An atomically thin sheet of GaTe (gallium telluride) (bilayer, parallel stacking, Te above a hollow site) was studied in PBE0@PBE (remark: doubtful), where its ionization potential equals 5.43 eV.

An atomically thin sheet of MoSe2 (molybdenum selenide) (bilayer, 0° twist, Se atop Se) was studied in HSE06, where its ionization potential equals 5.71 eV.

Within HSE06@PBE, an atomically thin sheet of Bi2Te2S (bilayer, 0° twist, Te atop Te) is found to have an ionization potential of 5.54 eV.

Within LDA, an atomically thin sheet of WSeTe (bilayer, parallel stacking, Se above a hollow site) (remark: doubtful) is found to have an ionization potential of 4.12 eV.

An atomically thin sheet of WSTe (two monolayers stacked with a 180° twist, sulfur above tungsten) was studied in r2SCAN+D3(BJ) (remark: doubtful), where its ionization potential equals 3.10 eV.

Within HSE06, a sheet of BiSbSeTe2 (two layers, parallel, Te over Te) (remark: doubtful) is found to have an ionization potential of 5.10 eV.

An atomically thin sheet of MoS2 (molybdenum sulfide) (bilayer, 0° twist, S atop S) was studied in r2SCAN+rVV10, where its ionization potential equals 5.90 eV.

A sheet of CaCl2 (two layers, turned 180°, Cl over Cl) was studied in HSE06@PBE, where its ionization potential equals 9.07 eV.